Relaxed structures from a DFT study of an N vacancy near the interface of SiO2 on the polar faces of Al0.25Ga0.75N

They can include metastable forms and reference structures, such as a clean host or a free molecule. Learned potentials proposed many of the starting structures, and made any amorphous part.

A periodic cell (Al20Ga59H6N74O73Si33, charge +1), relaxed in r2SCAN:
265
Lattice="11.4786 0 0 -0.4415 11.4701 0 0.8757 -0.6175 24.9292" pbc="T T T"
N 2.274 8.82 0.434
N 8.466 7.165 0.495
N 4.588 11.045 0.577
N 9.371 4.14 0.684
N 6.213 4.876 0.743
N 3.267 5.699 0.717
N 0.13 6.429 0.695
N 5.397 7.908 0.68
N 1.005 3.377 0.845
N 10.728 9.545 0.831
N 7.748 10.3 0.828
N 1.849 0.398 0.856
N 10.341 1.118 0.928
N 7.19 1.885 0.862
N 4.103 2.68 0.954
Ga 8 5.39 1.246
Ga 1.891 7.013 1.249
Ga 10.263 7.694 1.219
Ga 4.065 9.277 1.195
Ga 6.758 0.065 1.332
Ga 3.712 0.831 1.298
Ga 11.124 4.681 1.325
Ga 7.187 8.495 1.297
Al 1.025 10.046 1.262
Al 0.562 1.639 1.448
Ga 8.977 2.375 1.394
Ga 2.755 3.958 1.42
Al 4.99 6.154 1.37
Al 9.452 10.836 1.412
Ga 5.879 3.152 1.493
N 7.995 5.427 3.241
N 10.237 7.699 3.203
N 7.12 8.464 3.25
N 4.071 9.204 3.211
N 1.066 9.963 3.189
N 6.734 0.07 3.29
N 3.69 0.837 3.283
N 0.592 1.628 3.32
N 8.93 2.387 3.344
N 11.135 4.668 3.28
N 4.97 6.195 3.281
N 1.939 6.989 3.252
N 9.404 10.775 3.292
N 5.87 3.185 3.413
N 2.774 3.976 3.362
Ga 10.741 9.481 3.835
Ga 1.914 0.307 3.859
Ga 10.281 1.105 3.901
Ga 4.085 2.634 3.942
Ga 0.999 3.421 3.939
Ga 9.354 4.19 3.911
Al 6.282 4.951 3.918
Al 3.226 5.723 3.904
Ga 0.127 6.461 3.853
Ga 8.474 7.201 3.874
Al 5.385 7.967 3.853
Al 2.347 8.737 3.861
Ga 7.619 10.254 3.891
Ga 4.535 10.997 3.897
Ga 7.167 1.852 3.959
N 1.898 0.316 5.819
N 10.267 1.095 5.843
N 6.28 4.938 5.827
N 3.192 5.72 5.825
N 0.143 6.426 5.839
N 8.471 7.219 5.833
N 5.368 8.001 5.776
N 2.363 8.709 5.8
N 10.72 9.487 5.79
N 7.14 1.815 5.906
N 4.074 2.625 5.9
N 0.964 3.43 5.886
N 9.4 4.194 5.867
N 7.567 10.288 5.855
N 4.551 10.981 5.877
Ga 0.563 1.602 6.427
Ga 8.93 2.379 6.44
Al 11.138 4.677 6.436
Al 1.881 6.954 6.398
Ga 10.251 7.711 6.422
Al 4.096 9.231 6.435
Ga 1.004 9.997 6.411
Ga 9.373 10.762 6.405
Al 6.713 0.062 6.469
Ga 3.663 0.813 6.463
Ga 5.854 3.156 6.511
Ga 2.75 3.924 6.475
Ga 8.036 5.44 6.506
Ga 4.974 6.22 6.489
Ga 7.133 8.486 6.477
N 11.134 4.645 8.335
N 1.882 6.926 8.312
N 9.36 10.754 8.344
N 6.687 0.075 8.378
N 3.634 0.843 8.441
N 0.589 1.562 8.375
N 8.919 2.367 8.366
N 10.213 7.722 8.373
N 7.083 8.459 8.447
N 4.126 9.208 8.373
N 0.996 10.048 8.382
N 5.817 3.183 8.493
N 2.786 3.872 8.472
N 7.982 5.417 8.468
N 5.018 6.215 8.503
Ga 10.248 1.078 8.928
Ga 0.066 6.444 8.931
Ga 2.323 8.728 8.882
Al 1.89 0.336 8.962
Ga 7.171 1.847 9.045
Al 4.099 2.592 9.007
Ga 0.953 3.357 8.987
Ga 9.36 4.146 9.011
Ga 3.234 5.691 8.999
Ga 10.674 9.498 8.98
Ga 7.586 10.266 8.998
Ga 4.511 11.009 9.013
Al 6.281 4.92 9.149
Ga 8.453 7.215 9.092
Al 5.383 7.98 9.135
N 1.865 0.326 10.849
N 10.247 1.106 10.832
N 2.285 8.669 10.831
N 4.064 2.581 10.911
N 9.4 4.097 10.931
N 11.576 6.472 10.855
N 7.612 10.291 10.903
N 7.241 1.85 10.983
N 0.954 3.277 11.007
N 8.462 7.228 11.042
N 10.686 9.523 10.974
N 6.284 4.912 11.121
N 3.158 5.703 11.076
N 5.294 8.047 11.102
O 4.402 10.928 11.05
Al 1.801 6.943 11.246
Ga 2.727 3.861 11.278
Ga 1.002 10.012 11.28
Al 0.492 1.472 11.498
Al 9.001 2.36 11.534
Ga 11.148 4.672 11.54
Ga 9.362 10.822 11.477
Ga 5.857 3.056 11.624
Ga 8.14 5.402 11.698
Ga 10.247 7.719 11.724
Ga 7.152 8.546 11.659
Al 3.894 9.228 11.691
Ga 3.546 0.881 11.761
Ga 4.976 6.216 11.841
Ga 6.896 0.165 11.903
O 11.686 0.903 13.111
O 5.584 2.096 13.17
O 9.305 2.16 13.231
H 10.476 7.879 13.231
O 2.964 9.282 13.2
H 3.326 0.702 13.256
O 11.475 5.16 13.255
O 8.798 5.353 13.382
O 7.305 9.009 13.439
O 9.005 11.084 13.635
O 4.954 6.171 13.66
Si 7.361 10.564 13.846
Si 10.298 1.095 13.921
Si 10.178 5.278 14.215
Si 5.337 2.544 14.699
O 3.797 3.064 14.826
Si 3.17 9.328 14.827
O 6.476 3.677 14.942
O 4.213 10.552 14.954
Si 4.314 6.426 15.129
O 10.249 4.005 15.202
O 10.235 6.566 15.227
O 2.975 5.469 15.256
O 3.826 7.948 15.27
O 6.808 10.881 15.324
O 10.721 1.474 15.431
O 1.264 3.314 15.64
Si 2.765 3.929 15.746
O 5.565 1.365 15.778
O 1.861 9.524 15.771
Si 5.754 -0.23 15.901
Si 11.184 2.961 15.974
O 7.962 5.555 16.049
Si 7.316 4.065 16.26
O 5.305 6.278 16.42
Si 9.113 6.677 16.379
O 8.694 8.253 16.538
O 10.925 9.707 16.679
O 8.344 2.918 16.757
Si 0.986 9.413 17.147
O 3.216 3.857 17.278
Si 9.486 9.399 17.383
O 5.059 10.678 17.377
O 6.241 4.136 17.476
O 10.812 3.017 17.557
O 8.548 10.703 17.658
O 9.663 6.245 17.84
Si 5.789 5.643 17.852
O 1.08 7.965 17.919
Si 9.271 2.909 18.104
O 1.492 10.56 18.201
O 7.096 6.259 18.635
Si 3.227 4.62 18.7
O 1.922 5.568 18.836
O 4.526 5.588 18.845
O 9.084 1.542 18.925
O 9.896 8.893 18.87
Si 5.454 -0.398 18.953
Si 8.53 0.034 19.024
Si 8.626 5.759 18.996
O 4.506 0.908 19.118
O 8.811 4.143 19.062
Si 1.466 7.07 19.241
O 6.956 0.057 19.282
Si 1.723 -0.383 19.736
O 3.346 3.414 19.746
O 4.525 9.756 19.785
O 2.721 7.804 19.947
O 2.116 1.163 19.977
Si 3.587 1.859 20.072
O 11.225 10.864 20.145
Si 10.013 9.81 20.208
O 11.723 6.851 20.315
O 8.697 10.727 20.316
O 9.07 6.434 20.384
Si 3.333 9.105 20.687
O 2.18 10.235 20.772
Si 10.344 7.103 21.122
O 10.192 8.699 21.349
O 4.346 1.93 21.494
O 5.746 -0.258 22.081
O 3.657 8.649 22.223
Si 5.23 1.169 22.591
O 10.21 6.468 22.65
O 5.332 4.161 23.236
O 1.555 7.298 23.22
O 6.147 8.623 23.16
O 11.489 4.219 23.291
O 2.735 4.694 23.337
O 6.441 1.922 23.372
O 10.15 1.892 23.389
O 8.773 4.108 23.375
O 7.408 6.243 23.385
O 1.519 0.866 23.491
O 4.678 6.588 23.529
O 8.735 8.314 23.534
Si 2.696 8.37 23.521
Ga 5.991 10.363 23.508
O 8.177 -0.575 23.558
O 2.006 9.856 23.648
O 10.315 10.337 23.625
O 4.1 0.673 23.728
Ga 7.009 3.706 23.717
Ga 1.164 5.56 23.661
Si 8.969 6.731 23.676
Si 10.191 3.44 23.792
Si 4.187 5.059 23.838
Si 6.148 7.215 23.825
Ga 11.255 0.582 23.87
Si 2.697 -0.061 24.02
Si 8.838 9.839 23.983
H 1.909 2.75 24.748
H 11.548 9.016 24.738
H 8.026 1.244 24.765
H 5.068 2.109 24.869

A periodic cell (Al20Ga59H6N74O73Si33, charge -1), relaxed in r2SCAN:
265
Lattice="11.4786 0 0 -0.4415 11.4701 0 0.8757 -0.6175 24.9292" pbc="T T T"
N 2.326 8.806 0.427
N 8.504 7.14 0.496
N 4.64 11.037 0.564
N 9.428 4.127 0.659
N 6.261 4.861 0.723
N 3.316 5.683 0.7
N 0.181 6.415 0.68
N 5.434 7.902 0.672
N 1.906 0.395 0.836
N 7.249 1.876 0.841
N 1.058 3.364 0.823
N 10.776 9.529 0.819
N 7.801 10.305 0.841
N 10.4 1.104 0.903
N 4.155 2.661 0.919
Ga 8.051 5.365 1.249
Ga 10.316 7.678 1.222
Ga 4.114 9.273 1.205
Al 1.077 10.039 1.249
Ga 6.808 0.062 1.339
Ga 3.765 0.818 1.3
Ga 11.18 4.669 1.324
Ga 1.943 6.999 1.252
Ga 7.235 8.489 1.299
Al 0.619 1.628 1.44
Ga 9.039 2.362 1.386
Ga 2.811 3.939 1.409
Al 5.04 6.139 1.363
Al 9.514 10.826 1.415
Ga 5.929 3.137 1.475
N 8.066 5.408 3.228
N 2.007 6.975 3.233
N 10.311 7.684 3.193
N 7.193 8.447 3.238
N 4.141 9.192 3.2
N 1.137 9.95 3.166
N 6.806 0.059 3.283
N 3.758 0.821 3.264
N 0.661 1.614 3.299
N 9.009 2.374 3.323
N 2.842 3.961 3.338
N 11.206 4.657 3.265
N 5.038 6.179 3.261
N 9.487 10.763 3.281
N 5.936 3.171 3.382
Al 5.458 7.949 3.848
Ga 10.821 9.466 3.844
Ga 1.981 0.292 3.862
Ga 10.359 1.092 3.914
Ga 7.243 1.851 3.945
Ga 4.154 2.619 3.938
Ga 1.068 3.404 3.94
Ga 9.431 4.175 3.917
Al 6.351 4.933 3.912
Al 3.293 5.709 3.901
Ga 0.202 6.446 3.868
Ga 8.553 7.183 3.877
Al 2.415 8.724 3.86
Ga 7.704 10.24 3.884
Ga 4.604 10.987 3.904
N 1.976 0.297 5.799
N 10.358 1.08 5.84
N 6.366 4.917 5.802
N 3.269 5.709 5.801
N 0.238 6.412 5.836
N 8.574 7.198 5.822
N 5.461 7.978 5.752
N 2.449 8.693 5.776
N 10.823 9.468 5.784
N 7.681 10.268 5.826
N 7.234 1.814 5.869
N 4.153 2.606 5.87
N 1.041 3.412 5.865
N 9.493 4.179 5.857
N 4.643 10.966 5.865
Al 6.833 0.054 6.421
Ga 9.021 2.365 6.45
Al 1.977 6.947 6.426
Al 4.181 9.201 6.422
Ga 1.106 9.982 6.443
Ga 9.487 10.742 6.428
Ga 3.731 0.802 6.473
Ga 0.659 1.587 6.458
Ga 5.928 3.134 6.51
Ga 2.828 3.909 6.48
Al 11.232 4.663 6.457
Ga 8.12 5.418 6.506
Ga 5.053 6.192 6.484
Ga 10.355 7.7 6.45
Ga 7.231 8.468 6.458
N 6.861 0.073 8.289
N 11.238 4.64 8.34
N 1.994 6.932 8.329
N 4.236 9.166 8.332
N 3.718 0.811 8.423
N 0.699 1.544 8.382
N 9.02 2.356 8.363
N 2.868 3.854 8.415
N 10.341 7.718 8.389
N 7.207 8.439 8.407
N 1.127 10.028 8.388
N 9.509 10.728 8.354
N 5.894 3.152 8.464
N 8.075 5.394 8.45
N 5.112 6.176 8.46
Ga 10.363 1.073 8.946
Ga 4.672 11.007 8.862
Ga 7.258 1.837 9.037
Al 4.146 2.578 9.038
Ga 9.467 4.134 9.021
Ga 3.325 5.635 9.046
Ga 0.192 6.43 8.969
Ga 2.439 8.732 8.958
Ga 7.719 10.248 8.971
Al 1.979 0.304 9.068
Ga 1.074 3.344 9.05
Al 6.361 4.885 9.134
Ga 8.576 7.191 9.076
Al 5.511 7.929 9.072
Ga 10.847 9.488 9.069
O 4.926 10.801 10.728
N 10.3 1.107 10.845
N 1.862 0.303 10.919
N 4.095 2.562 10.872
N 9.477 4.088 10.934
N 0.253 6.478 10.894
N 2.501 8.711 10.942
N 7.794 10.238 10.868
N 7.291 1.827 10.973
N 1.011 3.274 10.99
N 3.26 5.679 11.016
N 8.602 7.183 11.007
N 5.477 7.967 11.031
N 10.884 9.5 11.042
N 6.354 4.873 11.082
Al 1.978 6.958 11.255
Al 4.216 9.306 11.376
Ga 9.527 10.786 11.417
Al 0.551 1.485 11.539
Al 9.037 2.35 11.531
Ga 11.252 4.655 11.546
Ga 5.842 3.006 11.577
Ga 7.312 8.494 11.61
Ga 2.801 3.801 11.653
Ga 8.187 5.372 11.654
Ga 10.382 7.709 11.731
Ga 1.191 10.042 11.733
Ga 6.969 0.065 11.769
Ga 5.027 6.158 11.791
Ga 3.701 0.766 11.919
O 11.633 0.938 13.163
O 5.409 2.156 13.163
O 9.26 2.168 13.24
H 2.736 3.861 13.174
O 11.349 5.149 13.288
H 10.46 7.821 13.252
O 8.654 5.331 13.398
O 7.389 8.957 13.386
O 1.674 9.649 13.473
O 4.946 6.115 13.63
Si 7.33 10.518 13.796
O 8.944 11.1 13.789
Si 10.23 1.101 13.955
Si 10.042 5.296 14.207
O 3.359 7.917 14.568
Si 5.213 2.513 14.707
Si 2.666 9.386 14.703
O 3.921 10.437 14.764
O 6.348 3.659 14.908
Si 4.096 6.514 14.944
O 3.703 2.969 15.08
O 2.874 5.451 15.22
O 10.079 6.609 15.208
O 6.556 10.667 15.216
O 10.084 4.07 15.26
O 10.601 1.527 15.478
Si 5.5 -0.378 15.716
O 5.475 1.231 15.659
O 1.106 3.361 15.687
Si 2.624 3.945 15.78
Si 11.025 3.018 16.008
O 7.735 5.712 15.987
O 1.902 9.456 16.122
Si 7.107 4.213 16.196
Si 8.944 6.771 16.328
O 4.986 6.643 16.353
O 8.587 8.361 16.522
O 10.858 9.749 16.695
O 8.105 3.089 16.783
O 4.761 10.598 17.229
O 2.946 3.971 17.348
O 5.937 4.379 17.312
Si 0.851 9.407 17.318
Si 9.394 9.501 17.356
O 10.595 3.097 17.592
O 8.48 10.828 17.583
Si 5.53 5.888 17.721
O 9.441 6.321 17.809
O 0.876 7.935 18.031
Si 9.042 3.039 18.106
O 1.282 10.547 18.409
O 6.865 6.423 18.545
Si 5.251 -0.416 18.783
Si 3.087 4.694 18.761
O 4.317 5.76 18.781
Si 8.354 0.116 18.928
O 8.804 1.661 18.903
O 9.796 9.046 18.87
O 4.346 0.92 19.001
Si 8.373 5.882 18.951
O 6.772 0.003 19.076
O 8.556 4.265 19.073
O 1.76 5.568 19.071
Si 1.291 7.088 19.357
O 4.341 9.79 19.714
O 3.359 3.459 19.762
Si 1.588 -0.323 19.913
Si 3.539 1.882 20.045
O 2.522 7.877 20.041
O 2.039 1.224 20.068
Si 9.84 9.927 20.236
O 8.531 10.861 20.247
O 8.823 6.555 20.345
O 11.509 6.922 20.371
O 11.094 10.94 20.373
Si 3.223 9.163 20.717
O 2.105 10.321 20.922
Si 10.107 7.177 21.105
O 9.91 8.769 21.346
O 4.397 1.886 21.415
O 5.809 -0.286 22.049
O 3.667 8.675 22.214
Si 5.269 1.14 22.534
O 10.095 6.473 22.591
O 6.149 8.612 23.143
O 5.368 4.162 23.209
O 11.491 4.265 23.248
O 1.601 7.281 23.211
O 6.466 1.912 23.32
O 2.771 4.663 23.324
O 10.227 1.89 23.354
O 8.799 4.076 23.359
O 7.397 6.217 23.393
O 1.562 0.838 23.457
O 4.682 6.585 23.518
Si 2.739 8.352 23.529
Ga 6.028 10.354 23.502
O 7.778 10.879 23.546
O 8.704 8.297 23.607
O 10.348 10.311 23.613
O 4.137 0.646 23.669
Ga 7.037 3.689 23.704
Ga 1.212 5.548 23.656
Si 8.946 6.712 23.703
O 2.026 9.827 23.68
Si 10.231 3.436 23.772
Si 4.22 5.045 23.83
Si 6.154 7.212 23.826
Ga 11.3 0.559 23.856
Si 2.74 -0.08 24.003
Si 8.873 9.83 24.001
H 8.09 1.225 24.745
H 1.964 2.739 24.728
H 11.596 8.998 24.728
H 5.116 2.079 24.834

A periodic cell (Al20Ga59H6N74O73Si33, charge -2, net moment 1 μB), relaxed in r2SCAN:
265
Lattice="11.4786 0 0 -0.4415 11.4701 0 0.8757 -0.6175 24.9292" pbc="T T T"
N 2.26 8.858 0.4
N 8.456 7.203 0.493
N 4.585 11.075 0.543
N 9.359 4.178 0.644
N 5.392 7.946 0.648
N 6.206 4.916 0.701
N 3.258 5.739 0.677
N 0.116 6.465 0.663
N 1.831 0.433 0.817
N 7.184 1.923 0.817
N 0.989 3.417 0.8
N 10.712 9.582 0.797
N 7.747 10.339 0.794
N 10.331 1.152 0.882
N 4.09 2.723 0.905
Ga 7.99 5.423 1.245
Ga 1.878 7.047 1.236
Ga 10.257 7.733 1.221
Ga 4.056 9.311 1.185
Al 1.008 10.082 1.246
Ga 6.755 0.105 1.314
Ga 3.702 0.871 1.267
Ga 11.11 4.719 1.315
Ga 7.178 8.537 1.297
Al 0.548 1.681 1.419
Ga 8.969 2.412 1.374
Ga 2.739 3.999 1.392
Al 4.981 6.191 1.35
Al 9.445 10.874 1.403
Ga 5.87 3.191 1.459
N 1.051 9.999 3.146
N 3.676 0.885 3.226
N 7.987 5.47 3.218
N 4.962 6.239 3.244
N 1.927 7.034 3.21
N 10.229 7.741 3.183
N 7.111 8.507 3.227
N 4.061 9.244 3.168
N 6.729 0.115 3.25
N 0.571 1.68 3.271
N 8.925 2.433 3.305
N 2.757 4.031 3.312
N 11.121 4.716 3.25
N 9.396 10.82 3.264
N 5.868 3.236 3.358
Ga 1.891 0.352 3.822
Al 5.375 8.01 3.849
Al 2.335 8.782 3.846
Ga 10.73 9.526 3.84
Ga 10.271 1.151 3.902
Ga 7.16 1.903 3.939
Ga 4.078 2.693 3.9
Ga 0.987 3.465 3.926
Ga 9.347 4.231 3.915
Al 6.271 4.997 3.912
Al 3.215 5.775 3.892
Ga 0.122 6.505 3.862
Ga 8.467 7.244 3.88
Ga 7.611 10.3 3.89
Ga 4.523 11.045 3.873
N 1.855 0.358 5.737
N 5.36 8.05 5.746
N 10.248 1.143 5.821
N 4.072 2.707 5.813
N 0.951 3.479 5.848
N 6.273 4.995 5.8
N 3.182 5.787 5.785
N 0.145 6.475 5.819
N 8.466 7.265 5.819
N 2.354 8.761 5.75
N 10.707 9.531 5.77
N 7.558 10.331 5.823
N 4.533 11.038 5.811
N 7.133 1.87 5.858
N 9.395 4.238 5.852
Al 6.695 0.114 6.441
Ga 3.621 0.893 6.38
Ga 0.553 1.649 6.428
Al 1.887 7.021 6.422
Ga 10.251 7.757 6.439
Al 4.083 9.29 6.432
Ga 1.004 10.044 6.408
Ga 9.36 10.808 6.424
Ga 8.913 2.421 6.459
Ga 5.843 3.205 6.5
Ga 2.743 3.989 6.46
Al 11.137 4.726 6.451
Ga 8.025 5.483 6.516
Ga 4.958 6.274 6.51
Ga 7.118 8.533 6.487
N 3.523 0.993 8.249
N 6.689 0.133 8.3
N 0.556 1.615 8.349
N 11.136 4.703 8.329
N 1.893 7.011 8.312
N 4.127 9.265 8.316
N 0.997 10.096 8.336
N 9.347 10.796 8.341
N 8.898 2.412 8.372
N 2.775 3.964 8.395
N 10.222 7.764 8.366
N 7.079 8.5 8.437
N 5.814 3.232 8.451
N 7.979 5.456 8.459
N 5.012 6.264 8.492
Al 1.87 0.38 8.939
Ga 10.241 1.127 8.941
Al 4.055 2.677 8.952
Ga 0.99 3.412 9.008
Ga 9.367 4.186 9.025
Ga 0.101 6.504 8.956
Ga 2.348 8.828 8.97
Ga 10.704 9.551 9.003
Ga 7.542 10.329 9
Ga 4.452 11.146 9.03
Ga 7.138 1.862 9.072
Ga 3.218 5.735 9.071
Ga 8.459 7.258 9.094
Al 5.354 8.047 9.144
Al 6.267 4.961 9.152
N 1.913 0.371 10.824
N 10.273 1.135 10.845
N 4.076 2.599 10.818
N 0.975 3.328 10.942
N 9.41 4.118 10.941
N 0.155 6.526 10.876
N 2.355 8.765 10.888
N 10.686 9.557 10.935
N 7.568 10.328 10.903
Ga 3.875 0.622 11.041
N 7.233 1.842 11.016
N 8.485 7.23 11.03
N 6.284 4.921 11.12
N 3.168 5.729 11.063
N 5.326 8.051 11.111
Al 1.873 7.032 11.301
Ga 9.349 10.831 11.4
Al 0.569 1.537 11.471
Al 8.995 2.366 11.549
Ga 11.2 4.698 11.502
Ga 5.806 3.041 11.58
Ga 2.751 3.816 11.646
Ga 7.171 8.559 11.632
Ga 8.138 5.412 11.697
Ga 10.279 7.778 11.697
Ga 1.002 10.086 11.666
Ga 4.95 6.219 11.838
Al 3.94 9.173 11.901
Ga 6.8 0.153 12.056
O 4.505 10.868 12.124
O 11.74 1.09 13.123
O 5.524 2.09 13.161
H 2.77 3.792 13.172
H 10.434 7.867 13.218
O 9.282 2.16 13.257
O 11.408 5.136 13.253
O 8.716 5.296 13.426
O 3.091 8.677 13.38
O 7.457 8.993 13.402
O 5.004 6.226 13.702
O 9.114 11.083 13.695
Si 10.332 1.12 13.902
Si 7.477 10.545 13.851
Si 10.124 5.235 14.204
Si 5.367 2.396 14.72
Si 3.213 9.043 14.945
O 6.481 3.544 15.036
O 4.19 10.33 15.028
O 3.845 2.815 15.067
O 10.253 3.995 15.248
Si 4.396 6.316 15.191
O 10.187 6.524 15.236
O 3.09 5.32 15.285
O 10.723 1.456 15.446
O 6.864 10.632 15.364
O 5.692 1.154 15.699
O 1.28 3.269 15.668
O 3.878 7.774 15.657
Si 2.804 3.807 15.786
O 1.847 9.336 15.802
Si 5.366 11.032 15.869
Si 11.199 2.93 15.973
O 7.987 5.42 16.15
Si 7.333 3.929 16.333
O 5.431 6.065 16.444
Si 9.106 6.586 16.414
O 8.648 8.153 16.609
O 10.899 9.604 16.706
O 8.384 2.799 16.818
Si 0.966 9.315 17.153
O 3.172 3.79 17.352
Si 9.458 9.314 17.407
O 5.114 10.582 17.398
O 10.861 2.968 17.579
O 6.304 3.983 17.603
O 8.546 10.635 17.696
Si 5.845 5.504 17.908
O 9.698 6.184 17.877
O 1.051 7.906 17.996
Si 9.336 2.831 18.139
O 1.475 10.5 18.174
Si 3.235 4.575 18.738
O 7.133 6.145 18.713
Si 5.479 -0.427 18.938
O 1.946 5.533 18.907
O 4.556 5.515 18.877
O 9.873 8.823 18.902
O 9.164 1.468 18.979
Si 8.678 5.676 19.034
Si 8.544 -0.015 19.05
O 4.512 0.873 19.088
O 8.887 4.064 19.111
O 6.968 0.061 19.3
Si 1.491 7.03 19.298
Si 1.712 -0.427 19.696
O 3.339 3.38 19.8
O 4.544 9.748 19.809
O 2.114 1.119 19.929
Si 3.585 1.814 20.047
O 2.757 7.773 19.976
O 11.213 10.83 20.118
Si 10.013 9.762 20.216
O 8.685 10.66 20.347
O 9.121 6.366 20.422
O 11.768 6.799 20.391
Si 3.346 9.097 20.694
O 2.168 10.203 20.743
Si 10.374 7.068 21.157
O 10.234 8.667 21.362
O 4.339 1.88 21.468
O 5.761 -0.265 22.071
O 3.662 8.68 22.239
Si 5.238 1.159 22.573
O 10.228 6.475 22.696
O 6.17 8.638 23.112
O 5.318 4.172 23.205
O 1.546 7.328 23.193
O 6.441 1.942 23.33
O 10.156 1.92 23.341
O 8.762 4.109 23.319
O 11.492 4.234 23.251
O 2.73 4.741 23.294
O 1.519 0.897 23.438
O 7.421 6.27 23.371
O 8.176 -0.55 23.52
O 4.696 6.606 23.486
O 8.745 8.348 23.507
Si 2.675 8.405 23.519
Ga 5.994 10.367 23.509
Ga 1.151 5.589 23.645
O 1.976 9.888 23.608
O 10.309 10.375 23.56
O 4.101 0.674 23.703
Ga 7.001 3.732 23.694
Si 8.97 6.771 23.69
Ga 11.254 0.612 23.842
Si 10.184 3.466 23.759
Si 4.183 5.089 23.81
Si 6.155 7.242 23.804
Si 2.683 -0.034 23.992
Si 8.842 9.875 23.956
H 8.025 1.276 24.722
H 1.888 2.798 24.705
H 11.529 9.047 24.705
H 5.049 2.159 24.822
